Computed values

HgNiO2 (space group No. 166) by r2SCAN+U => net magnetic moment μ 0.00 Bohr magnetons per atom
Ti4Fe4Rh3Sn4 (space group No. 215) by r2SCAN => bulk modulus B0 148 GPa
SrZnS2 (space group No. 14) by r2SCAN => formation enthalpy -1.62 eV per atom
Na2CdOF2 (space group No. 139) by DD-RSH-CAM with spin-orbit coupling => computed electronic band gap 4.08 eV
Cu23BeAl8 (space group No. 225) by r2SCAN => shear modulus G 37.1 GPa, modulus of elasticity in tension 103 GPa
SrSc3As3 (space group No. 12), compare: mixture by BEEF-vdW => DFT formation energy E_form (BEEF-vdW) -1.178 eV per atom, BEEF-vdW ensemble spread in E_form 0.159 eV per atom, ensemble error estimate for the energy with respect to the mixture of competing phases 17 meV/atom, ensemble fraction with E < E(competing-phase mixture) 4 %
ThFe2GeC (space group P4mm) by r2SCAN => formation enthalpy -0.13 eV per atom
AlWO4 (space group No. 109) by r2SCAN => bulk modulus B0 244 GPa